First-principles data

Crystal; Symmetry; Case; Functional; Result
CoTeO4; P21/c; -; HSE06; "highest magnetic moment on any atom 2.63 μB; magnetic polarization J 0.00 T; energy change from FM to the most stable non-FM ordering -10 meV per magnetic atom"
Li24Mn3GeCl32; I4/mmm; -; r2SCAN+U; "shear modulus 19 GPa; Young's modulus 48 GPa"
Li2Pt; P6/mmm; neutral Pt vacancy; r2SCAN; vacancy-induced change in total magnetic moment 0.00 μB
Sr5Nb4O15; P-3c1; V_O^0 center, O-rich chemical potentials; r2SCAN; formation energy 6.0 eV